Q: What does r2SCAN+rVV10 give for ZrNbRu4InSn (space group #123)?
A: The ΔH_f is -0.52 eV per atom.

Task: estimate the r2SCAN+U result for Ba10HgPtV6O24 (space group #143).
Answer: ΔH_f -2.87 eV per atom

Q: What does DFT (r2SCAN) give for Zr2Al5Si (space group #123)?
A: The ΔH_f is -0.49 eV per atom.

Q: What does r2SCAN+rVV10 give for InBi3 (space group #166)?
A: The ΔH_f is 0.04 eV per atom.

Q: What does DFT (r2SCAN) give for CuCoVO4(OH) (space group P212121)?
A: The ΔH_f is -1.59 eV per atom.

Task: estimate the DFT (r2SCAN) result for Fe5Ge6Te6 (space group P-3m1).
Answer: ΔH_f -0.02 eV per atom

Q: What does DFT (r2SCAN) give for Rb4ZnGa12Sb4P6 (space group #217)?
A: The ΔH_f is -0.40 eV per atom.

Q: What does r2SCAN+rVV10 give for Hg2Ge2O7 (space group #227)?
A: The ΔH_f is -1.03 eV per atom.

Q: What does rev-vdW-DF2 give for SbTe (space group #164)?
A: The ΔH_f is 0.14 eV per atom.

Q: What does r2SCAN+U give for Ba2CuO3 (space group #63)?
A: The ΔH_f is -2.17 eV per atom.

Q: What does DFT (r2SCAN) give for B2 NiAl (space group Pm-3m)?
A: The ΔH_f is -0.68 eV per atom.
When it is measured, the formation enthalpy is -118 kJ/mol (β′, 298 K).

Q: What does hybrid DFT (HSE06) give for KBC5 (space group #187)?
A: The ΔH_f is -0.10 eV per atom.